Computed values

crystal  space group  system  method  remark  result
PbThI6  P-31c, trigonal  -  r2SCAN+rVV10  -  Pb RMS displacement per axis at 0 K 0.044 angstrom; Th RMS displacement per axis at 0 K 0.037 angstrom; I RMS displacement per axis at 0 K 0.052 angstrom
Ca2ZnN2  I4/mmm, tetragonal  evaluated at temperature T = 600 K  DFT (r2SCAN)  -  lattice contribution to the thermal conductivity 5.8 W/m·K; lattice contribution to thermal conductivity in the isotopically pure limit 6.0 W/m·K; κph with boundary scattering for 100 nm grains 4.6 W/m·K; lattice thermal diffusivity 2.4 mm²/s; constant-volume volumetric heat capacity ρc_v 2.46 MJ/(m³ K); Cv-weighted anharmonic phonon linewidth as % of frequency 3.5
Mg3FeAl9Si5  P-62m, hexagonal  -  DFT (r2SCAN)  -  avg. on-site spring constant k of Mg 55 N/m; avg. on-site spring constant k of Fe 285 N/m; avg. on-site spring constant k of Al 109 N/m; avg. on-site spring constant k of Si 118 N/m
rock-salt TiC  Fm-3m  -  r2SCAN + SOC  The undoped crystal's own electrons and holes change the coefficient by 10 μV/K or more up to 10²¹ per cm³ at 300 K, up to 10²¹ at 600 K and up to 10²¹ at 900 K, and the second set's often at heavier doping and lower temperature too. Those values, of which some even have their sign reversed, hang on the overlap, and on giving electrons and holes the same relaxation time. r2SCAN can close a real gap. HSE06 gives these bands no gap  intrinsic carrier concentration ni at T = 300 K 1.8e+21 per cm³; intrinsic carrier concentration ni at T = 600 K 1.8e+21 per cm³; intrinsic carrier concentration ni at T = 900 K 1.9e+21 per cm³